Simulation summary

Fe3Co in Imma | r2SCAN + SOC | anisotropy field 0.18 T
ZnCr5S8 in I-4m2 | r2SCAN + SOC | anisotropy field 0.54 T | magnetic hardness parameter 0.61 | theoretical limit of the magnetic energy product (BH)_max 109 kJ/m³
Co3Ni2Ir4 in C2/m | r2SCAN + SOC | anisotropy field 17 T